Simulation summary

Task: estimate the r2SCAN+rVV10 result for ZnCdSeS (space group R3m).
Answer: lattice thermal conductivity in its best direction at 300 K by the Boltzmann equation in r2SCAN 5.45 W/(m K)

Q: What does DFT-r2SCAN give for BaCd4Ge2 (barium cadmium germanide) (space group Cmmm)?
A: The volume is 24.0 Å³ per atom.